Computed values

| crystal | symmetry | system | theory | remark | substitution energy [eV] |
|---|---|---|---|---|---|
| tetragonal Ti2ZnSn | P4/mmm | substitutional Al on the Sn site (Al(Sn)), 1 out of 8 | r²SCAN | - | -0.1 |
| orthorhombic La2Cu2O5 | Pbam | substitutional Ca on the La site (Ca(La)), 1 out of 8 | vdW-DF3-opt2 | doubtful: it includes the strain energy of another functional's geometry | 1.9 |
| stannite-type Cu2ZnGeS4 | - | substitutional Bi on the Zn site (Bi(Zn)), 1 out of 4 | r2SCAN+SOC | doubtful: it includes the strain energy of another functional's geometry | 3.5 |
| triclinic In4GaBAs6 | P1 | substitutional Ge on the B site (Ge(B)), 1 out of 4 | SOGGA | doubtful: it includes the strain energy of another functional's geometry | -1.7 |